DFT results

| compound | space group | case | functional | remark | result |
|---|---|---|---|---|---|
| bimolecular gas-phase abstraction step SiH₃ + MoOCl₃ → SiH₃Cl + MoOCl₂ | - | - | ωB97X-D3(BJ) | - | net atomic charge of Mo in the first product by Hirshfeld partitioning 0.73 e; r(Si–Cl) for the bond formed in the second product 2.05 angstrom; Mayer's bond order for the new silicon-chlorine bond in the second-listed product 1.13; Hirshfeld charge of the silicon atom in the second product 0.34 e |
| amorphous In-Ga-Zn oxide (In:Ga:Zn = 1:2:1) | - | O atom (neighbours Ga at 1.91 Å (which has 4 O), Zn at 1.97 Å (5 O), Zn at 2.05 Å (4 O), Zn at 2.10 Å (4 O)), defect-free, quenched sample 2, 1 eV broadening, energy scale calibrated to ZnO's measured peak | r2SCAN with half a core hole | not checked against measurements; a learned potential made the glass | O K-edge absorption intensity at the top of peak 1 of 3 (as a cross section) 1.14 Mb; σ_peak (O K-edge, 2nd of 3 peaks) 1.34 Mb; maximum cross-section of the 3rd of 3 peaks in the O K-edge absorption spectrum 0.53 Mb |
| a-InGaZnO₄ at a low density of 4.75 g/cm³ | - | Ga atom (bonded to 5 O at 1.85 to 2.03 Å), pristine structure from quench run 5 | LAK on r2SCAN geometries | such values missed their lab check; a learned potential made the glass | gallium-71 quadrupolar coupling C_Q -12.4 MHz |
| cubic IrAl | Pm3̄m | hydrogen trapped by the iridium vacancy, 1 Ir and 4 Al around the hydrogen atom | r2SCAN | the real crystal is probably full of vacancies, unlike this ideal one | energy quantum of the softest of the three localised hydrogen vibrations with the host held fixed 98 meV; H LVM energy (middle of 3 modes, fixed host) 98 meV; highest vibrational mode energy ħω of H (host atoms fixed) 235 meV |
| CH₂CNHCH₂* → CH₂CNHCH* + H* on Rh(111) | - | - | r2SCAN+rVV10//rev-vdW-DF2 | not checked against measurements; the slab's lower magnetic state isn't used | reaction energy for separately adsorbed reactants and products 0.04 eV |
| short-circuited Pt(001)/PbTiO₃(001)/Pt(001) capacitor with a tetragonal P4mm film | - | 17 cation planes thick, ending in PbO, fcc Pt strained to fit the film, abrupt single-domain model, with La in place of all the outermost cations at its top interface, polarized toward the top interface, at the interface that the polarization points toward | r2SCAN+rVV10 | not checked against measurements | interfacial La–Pt contact density (La in the film, Pt in the electrode) 26.6 per nm²; min. contact length (film La to electrode Pt) 3.04 angstrom; interatomic distance averaged over La(film)···Pt(electrode) contacts 3.06 angstrom |
| monoclinic HfO₂ | P2₁/c | N incorporated on the O sublattice paired with N incorporated on the O sublattice, charge +3, spin 1/2, on the O site with 3 Hf at a mean 2.08 Å and the O site with 3 Hf at a mean 2.08 Å, about C1 symmetry, nucleus: O with 4 Hf at 2.14 to 2.24 Å, 2.6 Å from the atom with the most spin | r2SCAN on HSE06 geometries | in a test radical the isotropic part was over 25% off the all-electron value | ¹⁷O isotropic hyperfine coupling constant -3.68 MHz; anisotropic ¹⁷O hyperfine coupling constant b (A∥ = a + 2b) -1.61 MHz |
| Cu2O(100) with 5.6 bridging OH per nm² (a model of copper's native oxide) | - | reaction OH* + EtOH → OEt* + H2O (EtOH = ethanol), 1.43 nm² cell | r2SCAN+rVV10 | - | Bader charge of the reacting Cu atom at the transition state 0.48 e; Bader charge of the reacting H atom at the transition state 0.64 e |